* zinc-blende gallium bismuthide, Se at the Bi position (Se_Bi), 25% Se: PBE (remark: doubtful) density of states N(E) averaged over approximately E_F ± 0.4 eV 0.266 states/eV per atom
* trigonal TiSnS3Se (P3m1), neutral Sn on the Ti site (Sn_Ti), 24-atom cell, from the pure elements: PET-OMat-S+D3(BJ) (machine-learned potential) defect formation enthalpy ΔH_f 2.8 eV
* cubic ReSTe (F-43m): RPBE (remark: doubtful: the gap is so narrow that the bands may be crossed or inverted) computed minimum direct band gap 0.645 eV
* orthorhombic ordered Ga0.2Al0.8As (Imm2), (100) slab, 4.0 Å film: CHGNet 0.3.0+D3(BJ) (machine-learned potential) surface energy per unit area 0.7 J/m²
* epsilon-FeSi (P213): TPSS computed HOMO-LUMO gap 0.195 eV
* ScIr3, (111) film, about 9 Å thick, with Li for the outermost Sc: PBEsol density of states N(E) averaged over approximately E_F ± 0.2 eV 0.998 states/eV per atom
* trigonal Pd3PtTe4 (P-3m1), (10-10) slab, 10.8 Å film: PBE (remark: doubtful) density of states N(E) averaged over approximately E_F ± 0.2 eV 0.501 states/eV per atom
* CdZnSeTe (P3m1), neutral Cd vacancy, 36-atom cell, from the pure elements: PET-MAD-S 1.6 (machine-learned potential) defect formation enthalpy ΔH_f 2.9 eV